r2SCAN+rVV10 predicts that the Ta(110)–LiYF4(101) interface has a spacing of 2.18 Å.
r2SCAN+rVV10 predicts that the NiAl(110)–zinc blende-structured BN(110) interface has a spacing of 1.88 Å.
r2SCAN+rVV10 predicts that the Ce(001)–KMgF3(110) interface has a spacing of 1.79 Å.
r2SCAN+rVV10 gives the Zr(0001)–W2C(101) interface a spacing of 1.86 Å.
r2SCAN+rVV10 gives Co(0001) on MoO3(100) (molybdite structure) a spacing of 1.55 Å.
r2SCAN+rVV10 predicts that the Ag(001)–Sr-terminated SrZrO3(010) interface has a spacing of 2.64 Å.
r2SCAN+rVV10 predicts that Pb(111) on Ta2O5(100) (B-type pentoxide structure) has a spacing of 2.77 Å.
r2SCAN+rVV10 gives the Rh(001)–AlF3(10−10) interface a spacing of 2.45 Å.
r2SCAN+rVV10 predicts that the Ni(111)–TaSi2(10−11) interface has a spacing of 1.44 Å.
r2SCAN+rVV10 gives the Ni(001)–Mg-terminated KMgF3(001) interface a spacing of 2.31 Å.
r2SCAN+rVV10 predicts that the Pt(111)–NaCl(110) interface has a spacing of 2.63 Å.
r2SCAN+rVV10 predicts that the Sb(0001)–baddeleyite-structured ZrO2(−111) interface has a spacing of 2.00 Å.